[DFT-PBEsol] Zr₂Al₂O₇ (space group C2/m, No. 12): ΔE_f = -3.1 eV per atom
[GFN1-xTB (tight binding)] WMo3S4Se4 (space group P3m1), +2.4% biaxial strain in the (0001) plane (remark: doubtful: it relaxed to a cell whose proportions differ from the given one's by over 8%): ΔE vs. the undeformed cell = 11.60 meV/atom, mean biaxial stress (tension positive) = 4.021 GPa
[DFT (LDA)] TaRbCs₂Se₈ (space group I4̄2m, No. 121): bulk modulus B_0 = 23 GPa
[r2SCAN+rVV10] SnSiO₄ (space group Cmmm, No. 65), (010)-plane biaxial strain: +1.5%: electron effective mass m* = 0.28 mₑ
[DFT-PBE] AuNiSn2 (space group P-6m2), -2.4% biaxial strain in the (0001) plane: volume = 20 Å³/atom
[DFT-PBEsol] MoHfN₂ (space group P3̄m1, No. 164) (remark: doubtful: it includes the strain energy of another functional's geometry): ΔE_f = -1.3 eV per atom
[HSE06@PBE] lead monoxide (space group Pmn2₁, No. 31), in the SnO lattice: calculated bandgap energy = 2.5 eV; vs lab value: unstrained PbO (α-PbO litharge, tetragonal, P4/nmm): band gap 1.92 eV
[DFT (r2SCAN)] half-Heusler BiNiMg (remark: without LO-TO splitting): highest phonon wavenumber at q = 0 (without LO–TO splitting) = 230 cm⁻¹
[DFT-PBE] Mn₃Cd₂MgTe₆ (space group P4/mmm, No. 123), under 3 GPa pressure: mean density of states in a window of roughly ±0.4 eV centred on E_F = 0.384 states/eV per atom, spin polarization near E_F = -7.53 %, maximum local spin moment = 4.228 μ_B
[DFT-PBE] Mn₃S₂Se (space group I4̄m2, No. 119), biaxially strained by -3.6% in the (001) plane, cell otherwise fixed (remark: not the ground state): mean density of states in a window of roughly ±0.2 eV centred on E_F = 0.557 states/eV per atom, spin polarization near E_F = -35.21 %, maximum local spin moment = 4.236 μ_B, ΔE vs. the undeformed cell = 19.75 meV/atom, mean biaxial stress (tension positive) = -3.421 GPa
[GFN1-xTB (tight binding)] Bi₄Se₃Te₃ (space group Pm, No. 6), (001)-plane biaxial strain: +1%: volume = 27 Å³/atom
[DFT-PBEsol] CuAu₃ (space group Pm3̄m, No. 221): Fermi-surface average of v_F = 8.847 10⁵ m/s